| Formula | Space group | System | Functional | Remark | VBM depth below vacuum [eV] |
|---|---|---|---|---|---|
| (11-20)-oriented trigonal Ge3 Se1 Te2 surface | P3m1 | slab thickness = 6.1 Å | BEEF-vdW | - | 5.24 |
| (010)-oriented orthorhombic Bi1 Cs1 Rb1 Tl1 surface | Imm2 | slab thickness = 15.7 Å | hybrid DFT (HSE06) | - | 2.30 |
| RbLiWO4 | I-4 | (100) surface, 5.8 Å film | r2SCAN+D3(BJ) | - | 6.97 |
| (11-20)-oriented trigonal As1 Ga4 N1 P2 surface | P3m1 | slab thickness = 7.4 Å | r2SCAN+D3(BJ)+SOC | - | 5.43 |
| I2 S2 Zr1 | - | Te atom occupying a S lattice site (Te_S) (site 2 of 2) in a sheet, 1/12 substitution | mTASK | - | 6.15 |
| (001)-oriented orthorhombic Br2 Cl1 Tl3 surface | Immm | slab thickness = 13.7 Å | DFT (r2SCAN) | - | 5.70 |
| BaH2TeO2F4 | Pmn21 | (100) surface, 8.2 Å film | DFT (r2SCAN) | - | 7.20 |
| trigonal Ag1 P2 Sc1 Se6 | P-31c | 2D sheet, 4 layers thick | TASK | doubtful: the cell may not be fully relaxed | 5.95 |